{"formula": "amorphous gallium-zinc oxide (5:1 Ga:Zn)", "case": "Ga atom (bonded to 4 O; 2.53 Å from the defect) at interstitial H (charge +1; as a hydroxyl; nearest metals Ga at 2.5 Å, Ga at 2.6 Å, Ga at 3.1 Å, Ga at 3.4 Å and Ga at 3.5 Å)", "xc": "r²SCAN", "remark": "not checked against measurements; a learned potential made the glass; without the cell's charged background, about 0.2 eV higher per unit of positive charge; with the core hole its sign may differ", "Ga 1s binding energy shift without final-state effects, relative to the Ga average in the defect-free film [eV]": 0.43, "initial-state chemical shift of the Ga 1s XPS binding energy from the same atom's defect-free value [eV]": 0.75}